Computed values

Formula & Space group & System & Theory & Remark & Energy of substitution [eV] \\
\hline
BaAl5O9 & P63/mmc & S substituting for O (site 1 of 3), 1 in 18 & GGA-PBEsol & doubtful: it includes the strain energy of another functional's geometry & 3.33 \\
InGa2AlO6 & R3 & Ge substituting for Ga (site 2 of 2), 1 in 8 & GGA-PBE & doubtful: it includes the strain energy of another functional's geometry & 2.12 \\
InGaAlAs₃ & Pm & substitutional zinc impurity at the aluminum site (site 1 of 2), 1 in 4 & r²SCAN & - & 1.16 \\
Na₃Bi & Fm3̄m & substitutional tellurium impurity at the bismuth site, 1 in 8 & GGA-PBEsol & - & -0.74 \\